trigonal BaMg$_{2}$Bi$_{2}$ in #164, +2.4% strain along the [0001] axis, no transverse cell relaxation; HSE06@PBE; calculated band-gap energy 1.19 eV